First-principles data

CuSn₃Zr₅ in P6₃/mcm, No. 193, Cu_Sn–Sn_Cu double antisite, charge: 0 by r²SCAN -> swap energy ΔE_swap for two nearby atoms 1.47 eV
wurtz-kesterite Ag₂S₄SiZn, Ag_Zn–Zn_Ag double antisite, charge: 0 by r²SCAN -> swap energy ΔE_swap for two nearby atoms 0.52 eV
Mo₃S₄ in P-1, No. 2, Mo_S–S_Mo double antisite, charge: 0 by r²SCAN (remark: ends as another defect, in which an exchanged atom lies far from the site that it was given) -> swap energy ΔE_swap for two nearby atoms 4.12 eV
Cu5Sn2S7 in C2, Cu and Sn on each other's sites, charge: 0 by r²SCAN -> swap energy ΔE_swap for two nearby atoms 1.02 eV
Ba₃Lu₄O₉ in R3, No. 146, Ba_Lu–Lu_Ba double antisite, charge: 0 by r²SCAN -> swap energy ΔE_swap for two nearby atoms 1.94 eV
O₆RhScSr₃ in R-3c, No. 167, Rh_Sc–Sc_Rh double antisite, charge: 0 by r²SCAN -> swap energy ΔE_swap for two nearby atoms 2.14 eV
MgO₂Zn in P3m1, No. 156, Mg_Zn–Zn_Mg double antisite, charge: 0 by r²SCAN -> swap energy ΔE_swap for two nearby atoms -0.01 eV
Au₂PbY₂ in P4₂/mnm, No. 136, Au_Pb–Pb_Au double antisite, charge: 0 by r²SCAN -> swap energy ΔE_swap for two nearby atoms 1.13 eV
Na₂PdS₂ in Cmc2₁, No. 36, Na_Pd–Pd_Na double antisite, charge: 0 by r²SCAN -> swap energy ΔE_swap for two nearby atoms 2.04 eV
wolframite-type gallium orthoniobate, Ga_Nb–Nb_Ga double antisite, charge: 0 by r²SCAN -> swap energy ΔE_swap for two nearby atoms 0.87 eV
AgAs₂Tb in Pnma, No. 62, Ag_As–As_Ag double antisite, charge: 0 by r²SCAN -> swap energy ΔE_swap for two nearby atoms 2.30 eV
geversite (platinum diantimonide), Pt_Sb–Sb_Pt double antisite, charge: 0 by r²SCAN -> swap energy ΔE_swap for two nearby atoms 3.79 eV